First-principles data

With transition-state theory on rev-vdW-DF2//r²SCAN+rVV10, we obtain for pentakis(dimethylamido)tantalum adsorbed on a full inhibitor layer of bis(dimethylamino)dimethylsilane (bound by SiMe2(NMe2)2 + H* → SiC4H12N* + C2H7N; 2.1 per nm²) on a-SiO2 with an OH site density of 4.1 sites/nm² (1.45 nm² slab cell, gas phase at 10 Pa) (remark: not checked against measurements; one patch of a glass that a learned potential made; the slab has a lower form; with estimated vibrations) a lg θ_eq for molecular adsorption at 250 °C, with no reactions considered of -9.4.